{"compound": "Zr-Tl compound Zr3Tl", "space_group": "Pm-3n, #223", "system": "bismuth substituting for thallium, sublattice concentration 1/8", "method": "rSCAN", "D(E) averaged from about 0.4 eV below to about 0.4 eV above EF [states/eV per atom]": 1.007}
{"compound": "Ni3Al5", "space_group": "P4/mmm", "method": "PBE", "D(E) averaged from about 0.4 eV below to about 0.4 eV above EF [states/eV per atom]": 0.311}
{"compound": "MgPbCSe", "space_group": "R3m, #160", "system": "neutral carbon-on-selenium antisite, 28-atom host supercell", "method": "PBE+D3(BJ)", "D(E) averaged from about 0.4 eV below to about 0.4 eV above EF [states/eV per atom]": 0.338}
{"compound": "magnesium aluminum antimonide Mg4AlSb", "space_group": "R-3m, #166", "system": "silver substituting for magnesium (10-fold site), sublattice concentration 1/16", "method": "PBE", "D(E) averaged from about 0.4 eV below to about 0.4 eV above EF [states/eV per atom]": 0.219}
{"compound": "NbW2S4Se2", "space_group": "Cm, #8", "system": "iodine substituting for sulfur (site 3 of 4), sublattice concentration 1/12", "method": "r2SCAN", "D(E) averaged from about 0.4 eV below to about 0.4 eV above EF [states/eV per atom]": 0.217}
{"compound": "stannite-type copper manganese tin sulfide", "system": "magnesium substituting for copper, 12.5% Mg substitution", "method": "PW91", "D(E) averaged from about 0.4 eV below to about 0.4 eV above EF [states/eV per atom]": 0.163, "spin polarisation in the vicinity of the Fermi level [%]": -32.67, "total magnetization of the cell [μ_B]": 19.04, "largest local magnetic moment (spin contribution) [μ_B]": 4.205}
{"compound": "Nb3S4", "space_group": "P63/m", "system": "Cl substituting for S (6-fold site), 1 in 16", "method": "PBEsol", "remark": "doubtful", "D(E) averaged from about 0.4 eV below to about 0.4 eV above EF [states/eV per atom]": 0.335}
{"compound": "Hf2SSeTe2", "space_group": "P3m1, #156", "system": "neutral hafnium-site vacancy (3-fold site), 24-atom host supercell", "method": "LDA", "D(E) averaged from about 0.4 eV below to about 0.4 eV above EF [states/eV per atom]": 0.246}
{"compound": "MoN (molybdenum mononitride)", "space_group": "P6_3/mmc, #194", "system": "oxygen substituting for nitrogen, 25% O substitution", "method": "rSCAN", "D(E) averaged from about 0.4 eV below to about 0.4 eV above EF [states/eV per atom]": 0.548}
{"compound": "Pt-Al compound Pt2Al3", "space_group": "P-3m1, #164", "system": "gallium substituting for aluminum (11-fold site), sublattice concentration 1/18", "method": "PW91", "D(E) averaged from about 0.4 eV below to about 0.4 eV above EF [states/eV per atom]": 0.192}
{"compound": "CdFeO2", "space_group": "R-3m", "system": "N substituting for O, 7.14% N", "method": "PBE", "D(E) averaged from about 0.4 eV below to about 0.4 eV above EF [states/eV per atom]": 0.512, "spin polarisation in the vicinity of the Fermi level [%]": -91.90, "total magnetization of the cell [μ_B]": 29.33, "largest local magnetic moment (spin contribution) [μ_B]": 3.686}
{"compound": "NbSSe", "space_group": "R3m, #160", "system": "phosphorus substituting for sulfur, 25% P substitution", "method": "PBEsol", "D(E) averaged from about 0.4 eV below to about 0.4 eV above EF [states/eV per atom]": 0.599}